Computed values

When reacted Ga2Cl6 (split into 2 × Cl3Ga (on O)) on hydroxylated α-Al$_{2}$O$_{3}$(0001) termination with 15.3 μ-OH/nm² (at a coverage of 0.73/nm²) is calculated with r²SCAN on r²SCAN+rVV10 geometries (remark: other products may be lower), the adsorbate-induced VL shift vs. the surface before adsorption is 1.92 eV.